Calculations on carbon substituting for oxygen in alpha-Al2O3 (space group #167) (charge -1, spin 1/2, about C2 symmetry, nucleus: Al with 6 O at 1.86 to 1.96 Å, 4.67 Å from the atom with the most spin, mean of 2 alike) with hybrid DFT (HSE06) (remark: the isotropic part lacks core polarization) yield a ²⁷Al isotropic hyperfine coupling constant of 8.99 MHz and an axial part b of the aluminum-27 hyperfine interaction (A∥ = A_iso + 2b) of 0.96 MHz.